| Crystal | Case | Method | Remark | Result |
|---|---|---|---|---|
| otherwise clean GaAs(001)-c(4×4)α | reaction PH3(g) + CH3* → PH2* + CH4(g) (exchange with a surface group; the molecule's H atom bonds to the surface group's C atom, and the rest of the molecule stays on the surface) at a surface Ga atom, a neighbouring As bears H, the dimer is the middle one of its block, 1.28 nm² cell | r2SCAN+rVV10 | not checked against measurements | energy barrier measured from the adsorbed state 1.51 eV; apparent barrier referenced to separated reactants 0.83 eV; barrier for the back reaction of the adsorbed products 0.87 eV |
| otherwise H-covered Si(001)-2×1, with its top two layers of Ge | reaction Cl* + H* → HCl(g) (recombinative desorption; both atoms leave one Ge atom) with both atoms from the first of two neighbouring top atoms that aren't dimerised (GeH-Cl and GeH-H), 2.36 nm² cell | r2SCAN+rVV10 | this method missed its lab check on barriers | forward reaction barrier, E$_{a}$,fwd 1.85 eV; barrier for the back reaction of the adsorbed products 0.65 eV |
| uncovered Ru(0001) surface | etch step CH3Cl(g) → CH3 (on 3 Ru) + Cl (on 3 Ru) (CH3Cl breaking its C-Cl bond), 1.01 nm² cell | r2SCAN+rVV10 | not checked against measurements | energy barrier from the adsorbed state 0.62 eV; energy of the TS referenced to the separated reactants -0.17 eV; energy barrier for the back reaction 2.72 eV; overall energy barrier (largest energy rise from any state to any later state) 0.62 eV |
| Si(100)-(2×1) passivated with one Br per dimer atom (two per dimer) | etch step (*Si)2SiBr2 + Br(g) → (*Si)SiBr3 + *Si• (Br• breaking the Si-Si back bond; once the site has reacted with 1 Br2), 1.18 nm² cell | rev-vdW-DF2//r2SCAN+rVV10 | r2SCAN+rVV10 missed its lab check on barriers; a barrierless path may exist; a lower path may exist; includes the strain of a crowded layer; its electronic state is in doubt; one ligand starts as a bridge to another atom; other bonds change too; semilocal DFT tends to lower or remove radicals' barriers; the saddle covers only part of the step | energy barrier from the adsorbed state 0.48 eV |
| fluorinated monoclinic HfO$_{2}$(-111) surface at a F coverage of 18.3 nm⁻² | ligand transfer F* + AlCl(CH3)2 → Cl* + AlF(CH3)2, which hands Cl to a top Hf atom (originally bonded to 5 F and 3 O), 1.31 nm² cell | ωB97M-V//r2SCAN+rVV10 | r2SCAN+rVV10 missed its lab check on barriers; a lower path may exist; the starting site has a lower form; the surface is metastable, as it has a lower form | energy barrier from the adsorbed state 0.71 eV; energy of the TS referenced to the separated reactants -0.79 eV; E$_{TS}$ − E$_{products}$(ads) 0.30 eV |
| InP(001)-(2×2), H-covered | reaction AsH3(g) + H* → AsH2* + H2(g) (exchange with a surface group; the molecule's H atom bonds to the surface group's H atom, and the rest of the molecule stays on the surface) at a surface P atom, one H on each dimer, 1.39 nm² cell | ωB97M-V//r2SCAN+rVV10 | not checked against measurements | energy barrier measured from the adsorbed state 2.12 eV; apparent barrier referenced to separated reactants 1.72 eV; barrier for the back reaction of the adsorbed products 1.27 eV; overall kinetic barrier for reaction and desorption (largest cumulative climb between any state and a later one) 2.12 eV |
| bare α-Al2O3(0001) | etch step *AlF + HF(g) → *AlF-F + H (on 1 O) (HF splitting its H-F bond; once the site has reacted with 1 HF), 1.37 nm² cell | ωB97M-V//r2SCAN+rVV10 | not checked against measurements; a barrierless path may exist | energy barrier from the adsorbed state 0.62 eV; energy of the TS referenced to the separated reactants -0.04 eV; energy barrier for the back reaction 0.28 eV |
| clean 2×1 Si(001) with all top-layer sites occupied by germanium | reaction As (second layer) + Ge (top layer) → As (top layer) + Ge (second layer) (direct exchange between the top two layers; the two bonded atoms swap places directly, with no adatom or vacancy to help), 2.36 nm² cell | HSE06-D3(BJ)//r2SCAN+rVV10 | not checked against measurements; its electronic state is in doubt | forward reaction barrier, E$_{a}$,fwd 1.69 eV; activation energy for the back reaction 2.18 eV |